PBE run on B-Nb2O5 in C2/c, neutral vacancy on the oxygen sublattice (next to 2 Nb), 28-atom cell, O-rich growth conditions finished: formation enthalpy = 5.75 eV
PBE run on HfTaC2 in R-3m, (10-10) surface, 4.6 Å film finished: average DOS within approximately ±0.2 eV of the Fermi level = 0.575 states/eV per atom
PBE run on InGaS3 in Cm, cadmium incorporated on the indium sublattice (6-fold site), with 16.7% cadmium finished: a-axis length = 17.09 Å, lattice parameter b = 3.765 Å, cell length c = 7.251 Å, ⟨dNN⟩ (dopant site, 6-fold coordination) = 2.695 Å, per-atom volume change ΔV/V0 = 3.547 %
PBEsol run on wurtzite SiGe in P63mc, (11-20) surface, 3.9 Å film, hydrogen-capped finished: electron affinity = 2.61 eV
r2SCAN+rVV10 run on WMoSi2 in P-3m1, (10-10) slab, t_film = 8.1 Å finished: work function Φ = 4.71 eV
PBE+D4 run on Ba2Ag2PBi in P-6m2, cesium incorporated on the barium sublattice, with 5.56% cesium finished: average DOS within approximately ±0.4 eV of the Fermi level = 0.089 states/eV per atom
PBEsol run on MgLiSn in F-43m, (1 1 0) slab, t_film = 9.0 Å finished: work function Φ = 3.84 eV
optB88-vdW run on TiPdGe in P-62m, (10-10) slab, t_film = 18.9 Å finished: work function Φ = 4.46 eV
PBEsol run on SiGe5N8 in Pm, carbon incorporated on the nitrogen sublattice (site 1 of 8), on 1 of 16 sublattice sites finished: substitution energy E_sub = 3.07 eV
PBE0@PBE run on YTaO4 in P2/c, (010) surface, 10.7 Å film finished: electron affinity = 2.30 eV
PBEsol run on MnSeO3 in Pnma, (1 0 0) slab, t_film = 9.0 Å (remark: not the ground state) finished: electron affinity = 4.46 eV
PET-OMat-S (machine-learned potential) run on Sc2InN3 in C2/m finished: cell volume per atom = 12.0 Å³/atom